non-crystalline In–Ga–Zn oxide with [In]:[Ga]:[Zn] = 2:1:3, Ga atom (neighbours O at 1.86, 1.89, 1.89 and 1.93 Å; H at 1.82 Å; nearest metal Zn at 2.87 Å; 1.82 Å from the defect) at an O vacancy with two H 3.6 and 3.9 Å away (charge +2; as one H on metal and a hydroxyl; the missing O was bonded to 1 In and 3 Zn; the metals nearest to the vacant site are Zn at 1.7 Å, Zn at 2.2 Å, Zn at 2.2 Å, In at 2.5 Å and Zn at 3.0 Å) by HSE06 on r2SCAN geometries (remark: such values missed their lab check; a learned potential made the glass) → NQCC C_Q for Ga-71 -10.1 MHz, EFG tensor asymmetry 0.53